First-principles data

DFT (r2SCAN) gives Co7Ir3 (Amm2) an E_form of 0.05 eV per atom.

HSE06, as a correction to r²SCAN predicts that the (010) surface of ScNbO4 (C2/c) has an E_vac − E_C (HSE06) of 4.08 eV and an ionization potential from the HSE06 hybrid functional of 8.99 eV.

r²SCAN+rVV10 gives the (100) surface of Ag2HgI2 (C2/m) (remark: about 0.3 eV more on a face of like energy) a χ (semilocal DFT) of 4.32 eV and an ionisation potential from a semi-local functional of 5.44 eV.

DFT (r2SCAN) predicts that a (211)-oriented A15 Cr3Ir surface has a work function Φ of 4.27 eV.